Q: What does r2SCAN give for an O atom (bonded to 2 In and 1 Ga at 1.85 to 2.22 Å) in InGaZnO4 in the amorphous state (pristine structure from quench run 8) (remark: such values missed their lab check; a learned potential made the glass)?
A: The ¹⁷O NMR quadrupolar coupling parameter C_Q is 5.15 MHz and the quadrupolar asymmetry parameter η_Q is 0.38.